Calculated properties

[HSE06] gallium monophosphide, antimony diffusing interstitially, path: the lowest for long-range travel, charge -1 (remark: a rival form or path lies close; not checked against measurements): lowest principal component of the activation elastic dipole tensor, transition state minus the orientation average of the ground state (positive if the crystal expands) = -11.9 eV, second-largest eigenvalue of the migration dipole tensor P_sad − ⟨Pgs⟩, ground state averaged over its orientations, positive sign for dilation = 2.9 eV, max. principal value of the migration dipole tensor, transition state minus orientational average of the ground state (> 0 for expansion) = 5.1 eV
[optB88-vdW on rev-vdW-DF2 geometries] bare AlN(10-10), ordered monolayer of the amine C4H11N (R-NH2 → RNH2*, R = butyl), 3.24 molecules per nm², 1 per cell (remark: not checked against measurements; protons moved, so the layer isn't quite the equation's product): energy change per molecule on reaction of the gas with the uncoated surface (negative if energy is released) = -2.96 eV
[r²SCAN] SnS-type monolayer of Si2SeTe (Si and Se above, Si and Te below), polar displacement along the zigzag axis, polar-form lattice (remark: not checked against measurements; the gap closes away from the polar form, so it's sensitive to the k-mesh): relative energy E_rel with the polar configuration as reference = 762.11 meV per 4-atom cell
[r2SCAN+rVV10] clean (110) surface of molybdenum, band of the umbrella of CH3 bonded to C (mixed with the antisymmetric deformation of CH3 bonded to C; the lower in wavenumber of 2 such; 2 modes per cell) at the reacting site after the step ZnEt2 → ZnEt* + Et*, lateral cell size 1.1 nm² (remark: not checked against measurements; the product may have lower forms): infrared intensity I⊥ (per cell, field perpendicular to the surface plane) = 5.5 km/mol
[optB88-vdW//rev-vdW-DF2] H2 on CH2CHCH2-precovered Rh(211) (2.8 CH2CHCH2/nm²), simulation cell of 1.07 nm² in the surface plane (remark: the same calculation in rev-vdW-DF2 missed its lab check on clean surfaces; an adsorbed state may be short-lived; it may split as it lands): ΔE_ads (negative for stable adsorption) = -0.26 eV, ΔE_ads relative to the clean surface (positive = weaker adsorption) = 0.26 eV
[r2SCAN+rVV10] amorphous Si3N4 with 4.3 NH2 and 4.3 NH per nm², reaction NH2* + H2O2 → OOH* + NH3 (surface group's replacement), periodic cell with a 1.16 nm² cross section (remark: its edge-sharing tetrahedra may be unusually reactive; one patch of a glass that a learned potential made): post-reaction bond distance R(Si-O) of the newly formed bond = 1.69 Å
[r²SCAN] zinc-blende aluminum monophosphide, gold interstitial: Q_Bader(Au), q = +1 = -0.73 e
[PBEsol ΔSCF on r2SCAN+rVV10 geometries] clean (111) surface of aluminum, Al atom (in C2H6Al; bonded to 2 C, and to 2 Al of the surface) of the adsorbed product of the step AlHMe2 → AlMe2* + H*, coverage = 0.91/nm2 (remark: not checked against measurements; the product may have lower forms): core-level Al 2p3/2 binding-energy shift (relative to Al bonded to H and 2 C in gaseous AlHMe2, after adding the adsorbate-free surface's work function) = -3.26 eV
[DD-r2SCAN] tetragonal rutile tin(IV) oxide, calcium substitutional on tin, energetically preferred configuration in each charge state (remark: the supercell may bias an open shell's anisotropy; not checked against measurements): lowest principal elastic dipole moment at charge 0 (positive sign: defect expands the lattice) = 11.4 eV, intermediate eigenvalue of the elastic dipole tensor in charge state 0 (positive for lattice expansion) = 18.8 eV, elastic dipole tensor, max. principal value (q = 0, > 0 for expansion) = 23.8 eV
[r2SCAN+rVV10] hydroxylated α-cristobalite SiO2(101) (single silanols, 4.9 OH/nm²), band of the bend of OH bonded to Hf and Si (one mode per cell) at the reacting site before the step O-HfCl3* + H2O2 → O-HfCl2(OOH)* + HCl (earlier: HfCl4 binds at O-H and loses Cl as HCl), lateral cell size 1.6 nm² (remark: such values missed their lab check in r2SCAN+rVV10): harm. freq. = 1136 cm⁻¹, harmonic frequency of the deuterated isotopologue (D replacing H) = 870 cm⁻¹
[HSE06 + transition-state theory with r2SCAN prefactors] interstitial H in amorphous In2O3 (in cells of 150 atoms), realization no. 3 of the 150-atom cell (remark: a learned potential made the glass; the activation energy is too high, to judge by measurements on In-Ga-Zn oxides): Ea of defect diffusion in charge state +1, 100–400 °C = 1.10 eV, log10 of the pre-exponential factor of the diffusion coefficient in cm²/s, q = +1, from 100 to 400 °C = -2.7
[r2SCAN-D4/SMD//B3LYP-D4] 2HF-mediated cleavage of the Si–O bond in the SiO_xN_y cluster Si(NH2)3–OSiH3 in aqueous solution, associative mechanism, 3 additional explicit waters, preformed etchant complex at 1 mol/L (remark: this method missed its lab check): Gibbs energy change ΔG for forming the prereaction complex from the separated reactants at 25 °C = -12.7 kJ mol⁻¹, ΔG‡(TS1) vs. separated reactants (Si–F formation + H transfer, 25 °C) = -1.3 kJ mol⁻¹, ΔG(INT1, adduct) at 25 °C relative to separated reactants = -55.4 kJ mol⁻¹, TS2 free energy referenced to the free reactants (H-transfer step, T = 25 °C) = -48.5 kJ mol⁻¹, ΔG(separated reactants → adduct Int2) at 25 °C = -78.8 kJ mol⁻¹, TS3 free energy referenced to the free reactants (Si-F bond making, 25 °C) = -54.9 kJ mol⁻¹
[HSE06 on r2SCAN+rVV10 geometries] Be:Hf0.5Zr0.5O2 in the antipolar Pbca phase, 3.12 cation% Be, with compensating V_O on 1.56% of O sites, epitaxially strained to the (111) plane of the polar phase at 0% biaxial strain, in its own lowest-energy orientation, single Zr16Hf15BeO63 SQS (remark: not checked against measurements): theoretical electronic band gap (counting any defect levels) = 5.52 eV
[CCSD(T)//ωB97X-D3(BJ)] formation of the Nb(SiH3)F3⁺/F⁻ ion pair in electron collisions with free Nb(SiH3)F4 molecules (remark: not checked against measurements; a ground state's spin is unsure): reaction threshold energy from thermochemistry at 0 K = 9.77 eV
[r²SCAN] Os (space group P63/mmc), Ta on Os's site (remark: not checked against measurements): solution energy of Ta relative to bulk Ta = -0.77 eV
[HSE06-D3(BJ)//r2SCAN+rVV10] clean Ga-adatom GaN(0001)-(2×2) surface, neutral Sb atom on N's site, 1.05 nm² slab cell (remark: r2SCAN+rVV10 missed its lab check; a structure isn't fully relaxed; includes a rearrangement of the surface; its electronic state is in doubt): segregation energy from the sixth atomic layer to the second atomic layer, negative if favourable = -3.04 eV
[BEEF-vdW on rescaled rev-vdW-DF2 geometries] subsurface interstitial F under the Al/Ni-terminated NiAl(110) surface, the most weakly bound atom of an adsorbed layer of 5.7 F atoms/nm² (4 per cell), with the others left on the surface, most stable site 2.15 to 4.3 Å deep (remark: the same calculation in rev-vdW-DF2 missed its lab check on pure metals; metastable, as a structure with a displaced host atom lies over 1 eV lower): ΔE vs. F(ads) = 3.20 eV
[r2SCAN with semicore states] non-crystalline Ga-Zn oxide of metal composition Ga:Zn = 2:1, O atom (bonded to 2 Ga and 2 Zn at 1.85 to 2.24 Å), quenched, defect-free, sample ID 5 (remark: such values missed their lab check; a learned potential made the glass): ¹⁷O C_Q = 2.70 MHz
[r²SCAN] amorphous In-Ga-Zn oxide (In:Ga:Zn = 10:1:1), In atom (bonded to 5 O; 3.70 Å from the defect) at an O vacancy holding one H (charge -1; as H on metal; the missing O was bonded to 4 In; nearest metals In at 2.0 Å, In at 2.0 Å, In at 2.5 Å, In at 2.5 Å and Zn at 3.4 Å) (remark: not checked against measurements; a learned potential made the glass; it may ionize in a larger cell; metals trap two of the electrons, and in HSE06 such forms are almost never as stable as charge +1; without the cell's charged background, about 0.2 eV higher per unit of positive charge; with the core hole its sign may differ): ΔEB(In 1s, initial state) with respect to the pristine-film In average = 0.06 eV, initial-state ΔBE(In 1s) vs. the same atom without the defect = 0.12 eV
[r2SCAN+rVV10//rev-vdW-DF2] reaction Al(Me-amd)I* → AlI* + Me-amd* on Al-terminated Ni2Al3(10-11), Me-amd: N,N'-dimethylacetamidinate (remark: the same calculation in rev-vdW-DF2 missed its lab check): reaction barrier measured from the adsorbed reactant = 0.84 eV
[HSE06] ordered Hf0.5Zr0.5O2 (space group Pc), tungsten-magnesium pair (W_Hf–Mg_Hf), chemically ordered alloy, most stable configuration at every charge state (remark: the supercell may bias an open shell's anisotropy; not checked against measurements): thermodynamic transition level ε(-1/-2) relative to the valence band maximum at a hydrostatic volumetric strain of -1.5% = 3.931 eV, thermodynamic transition level ε(-1/-2) relative to the valence band maximum at a hydrostatic volumetric strain of +1.5% = 3.833 eV, (-1/-2) charge transition level above the VBM at -2% biaxial strain in the (001) plane = 3.957 eV, thermodynamic transition level ε(-1/-2) relative to the valence band maximum, uniaxial stress along [100] giving -1% strain = 3.855 eV, thermodynamic transition level ε(-1/-2) relative to the valence band maximum, uniaxial stress along [100] giving +1% strain = 3.899 eV
[PBEsol on r2SCAN geometries] additional tantalum atom in the amorphous Ti38B25N37 matrix, relaxation started from the biggest holes in the network, averaged over sites (remark: not checked against measurements; a learned potential made the glass; the glass settled further at some sites): solution energy referenced to bulk Ta = -0.76 eV
[rev-vdW-DF2 on r2SCAN+rVV10 geometries] amorphous Na2Si2O5, reaction Na-O + NH3 → Na-NH2 + H-O of one molecule with one Na-O bond, lowest found in a search over such bonds (remark: barely checked against measurements; a learned potential made the glass; probably about 0.2 eV too low, to judge by coupled cluster on molecules; the search is unsure in glasses with a metal; includes a lasting rearrangement of the glass): reaction barrier measured from the free molecule and the empty glass = 0.57 eV
[RPBE//rev-vdW-DF2] reaction 4 Co(s) + Si2H6(g) → 2 Co2Si(s) + 3 H2(g) (remark: not checked against measurements): ΔE_elec of reaction = -2.51 eV, Gibbs reaction energy at 200 °C, all gases at 1 bar each = -3.45 eV, Gibbs reaction energy at 300 °C, all gases at 1 bar each = -3.62 eV, Gibbs reaction energy at 400 °C, all gases at 1 bar each = -3.80 eV